Simulation summary

| crystal | space group | system | theory | remark | ¹⁷⁷Hf isotropic hyperfine parameter a_iso [MHz] | dipolar ¹⁷⁷Hf hyperfine coupling constant T (A∥ = a_iso + 2T) [MHz] |
|---|---|---|---|---|---|---|
| HfO2 | Pca2_1 | vacancy-silicon pair (V_O–Si_Hf), charge -3, spin 1/2, on the O site with 3 Hf at a mean 2.10 Å, about C1 symmetry, nucleus: Hf with 6 O at 2.08 to 2.76 Å and 1 Si at 2.59 Å, 2.59 Å from the atom with the most spin | PBEsol on HSE06 geometries | hardly checked against measurements for such a metal; the electron may be partly the host's own; the orbital term is left out, and may be large; the isotropic part lacks core polarization | -21.6 | -5.51 |